r2SCAN+U run on copper(II) gallate (CuGa₂O₄) (space group I4₁/amd) finished: compression modulus = 188 GPa
r2SCAN+rVV10 run on La₃Al₂O₇ (space group I4/mmm) finished: compression modulus = 194 GPa
r2SCAN run on SrHf(BO₃)₂ (space group R-3) finished: compression modulus = 112 GPa
r2SCAN+U run on Fe₂MoO₆ (space group Pbcn) finished: compression modulus = 199 GPa